Calculated properties

compound & space group & system & theory & remark & result \\
\hline
[In(C4H13N3)(H2O)3]³⁺(aq) & - & distorted octahedral, singlet, ligand bound by 3 amine N; ligand, in any protonation state: diethylenetriamine & ωB97M-V/SMD//B3LYP-D4 with no outer waters & - & E_HOMO -10.885 eV; LUMO energy (may be a diffuse state) 0.019 eV; ΔG_solv (implicit solvent) -1759.2 kJ/mol; electric dipole moment with respect to the center of mass 6.90 D \\
gallium nitride & - & As_N–V_N complex, charge +3, atom: Ga with 2 N at 1.86 Å and 1 As at 2.24 Å, 2.2 Å from the defect & r2SCAN & - & ground-state partial charge on gallium from Bader analysis 1.23 e; Ga Bader charge variation ΔQ with respect to the perfect lattice -0.38 e \\
alpha-quartz silica & - & Se_O center, charge +1, spin 1/2, about C1 symmetry, nucleus: Se with 2 Si at 2.28 to 2.30 Å, part of the defect and with the most spin & HSE06 & the isotropic part lacks core polarization; in a test radical the isotropic part was over 25% off the all-electron value & smallest-magnitude principal Se-77 HFCC -445 MHz; ⁷⁷Se A-tensor principal component (middle by magnitude) -453 MHz; largest-magnitude principal value of the ⁷⁷Se hyperfine tensor 853 MHz \\
fifth transition state in the aqueous cleavage of the Si-N bond of Si(NH2)3-NHSi(CH3)3 (a cluster model of SiCN) by acid hydrolysis with H3O⁺ & - & 3 further explicit waters, etchant at 1 mol/L, associative path; at this point: H transfer & B3LYP-D4/C-PCM & - & Si-N bond distance (bond to the leaving group) 1.859 angstrom; imag. freq. (abs. value) 1013 cm^-1 \\
diamond (carbon) & - & Cu_C center, most favourable atomic arrangement for each defect charge & r2SCAN & - & Ω_rel for q = -2 with E_F at the valence-band maximum 9.8 Å^3; relaxation volume ΔV_rel of the -2 charge state, Fermi energy at the conduction band edge 8.2 Å^3; change in formation energy per unit tensile biaxial strain in the (001) plane for charge state -2 with the Fermi level at the valence band maximum -493 meV/%; lowest slope of formation energy vs. tensile strain among defect orientations, uniaxial stress along [110], charge -2, Fermi level at the valence band maximum -285 meV/%; strain coefficient of the formation energy (tension positive) for uniaxial loading along [110] with free lateral relaxation, most positive over orientations, charge -2, Fermi level at E_V -201 meV/% \\
amorphous InGaZnO4 of low density (5.24 g/cm³) & - & O atom (neighbours Ga at 1.90 Å (which has 4 O), Zn at 1.96 Å (4 O), Zn at 2.08 Å (3 O), In at 2.23 Å (5 O); 2.67 Å from the defect) at interstitial H (charge -1; as H on metal; nearest metals Zn at 1.6 Å, Zn at 1.7 Å, Ga at 3.0 Å, In at 3.1 Å and Zn at 3.1 Å) & r2SCAN ΔSCF & not checked against measurements; a learned potential made the glass; usually not the lowest form at this charge; includes a lasting rearrangement of the glass; without the cell's charged background, about 0.2 eV higher per unit of positive charge & O 1s XPS binding energy shift vs. the mean over O atoms in the defect-free film 0.28 eV \\
wurtzite ZnO & P63mc & N on O's site next to interstitial Li, charge 0, atom: Li with 2 O at 1.91 Å, 1 N at 1.93 Å and 6 Zn at 2.40 to 2.41 Å, part of the defect & PBEsol ΔSCF on r2SCAN geometries & such values missed their lab check, which had only other elements & Li 1s binding energy minus that of lithium substituting for zinc in charge state -1 1.39 eV \\
one Ta atom on free-standing monolayer 1H-MoSe2 with O in place of one Se of the upper face & - & - & HSE06+rVV10 on r2SCAN+rVV10 geometries & the same calculation in r2SCAN+rVV10 missed its lab check; the atom pulls one of the sheet's from its place; a lower state that displaces an atom of the sheet isn't counted & binding energy at the most stable site, relative to the free atom (positive = bound) 5.17 eV; energy of the lowest-energy site referenced to the adatom on the pristine sheet -2.78 eV \\
Cl-for-O substitution in the Mo(110)/a-SiO2/Mo(110) stack (excess O: 1.8 nm⁻²) & - & distance to the outermost electrode plane 2.0 Å, interface 1, neighbours: 2 Mo, 1 Si, sheet density 8.9×10¹³ cm⁻² & LAK & one site in one model; the defect moves or rebonds away from this site; includes another atom's leaving its site & Bader electron transfer from the defect to the electrode -0.75; Bader effective charge of the Cl atom (negative = electrons gained) -0.64 e \\
magnesium oxide & - & N_O center, charge +2, spin 1/2, about C2v symmetry, nucleus: O with 1 N at 1.46 Å and 4 Mg at 1.98 to 2.29 Å, 1.46 Å from the atom with the most spin & HSE06 & this charge is never the stable one & smallest-magnitude principal value of the ¹⁷O hyperfine tensor 8.93 MHz; ¹⁷O A-tensor eigenvalue of intermediate magnitude 12.6 MHz; ¹⁷O principal hyperfine coupling constant (largest in magnitude) -61.8 MHz; core contribution to the ¹⁷O Fermi contact term 17.4 MHz \\
loss of the CH3CH(CH2)CH3 ligand from adsorbed Al(CH3CH(CH2)CH3)(Cp) to form surface-bound Al(Cp) and CH3CH(CH2)CH3 species on Al/Co-terminated CoAl(110) & - & - & optB88-vdW//rev-vdW-DF2 & the same calculation in rev-vdW-DF2 missed its lab check; the program warned about an electronic state; a much lower path may exist & activation energy from the adsorbed reactant 1.37 eV \\
cubic tantalum nitride & - & - & r2SCAN + spin-orbit coupling & not checked against measurements; the lattice has imaginary phonons at 295 K in one or more functionals & ballistic conductance per unit area across the (001) plane 1.39 ×10¹⁵ S/m²; ballistic conductance per unit area across the (110) plane 1.55 ×10¹⁵ S/m²; ballistic conductance per unit area across the (111) plane 1.58 ×10¹⁵ S/m²; ⟨G/A⟩ in the ballistic limit, averaged over all plane normals 1.53 ×10¹⁵ S/m² \\
N on O's site in amorphous In-Zn oxide (In:Zn = 1:5) & - & at an O site originally bonded to Zn at 2.00 Å, Zn at 2.11 Å, In at 2.15 Å, In at 2.21 Å & HSE06 (relaxed in HSE06) & a learned potential made the glass; not checked against measurements, and a related check on crystals missed; one site in one model & effective correlation energy U -0.25 eV \\
TiIrGe & #62 & relaxed using the r2SCAN functional, b the shortest axis and c the longest & LAK + Boltzmann transport with a constant mean free path & the same calculation in r2SCAN missed its lab check & single-band carrier concentration at 295 K from the absolute value of the mean R_H 12.2 ×10²² cm⁻³; Hall mobility at 295 K normalized to a 1 nm mean free path 0.299 cm2/V·s \\
the reaction SiH2SiH2* → 2 SiH2* on Si-terminated TaSi2(10-12) & - & - & RPBE//rev-vdW-DF2 & not checked against measurements; an adsorbate has partly split & reaction energy at infinite separation of the adsorbed species -0.06 eV \\
β-silicon nitride & - & P_Si–H_i complex, charge -2, atom: P with 2 N at 1.79 to 1.81 Å and 1 Si at 2.23 Å, part of the defect & r2SCAN & - & ground-state partial charge on phosphorus from Bader analysis 0.61 e \\